{"compound": "HgZn₃S₃Se", "space_group": "R3m", "method": "DFT-r2SCAN", "volume [A^3/atom]": 22}
{"compound": "Na2MnSnS4", "space_group": "I-4", "system": "on the lattice of Na2MnSnSe4", "experiment": "unstrained NaSn0.5Mn0.5S2 (alloy, trigonal, R-3m): band gap = 0.7 eV", "method": "DFT-HSE06", "remark": "doubtful: it relaxed to a cell whose proportions differ from the given one's by over 8%", "theoretical electronic band gap [eV]": 2.9}
{"compound": "Ni₂Pd₇", "space_group": "Fmmm", "method": "DFT-r2SCAN", "spin polarisation near the Fermi level [%]": -55.57}
{"compound": "ZrPtNi₄", "space_group": "F4̄3m", "system": "at a pressure of 2.5 GPa", "method": "DFT-r2SCAN", "volume [A^3/atom]": 13}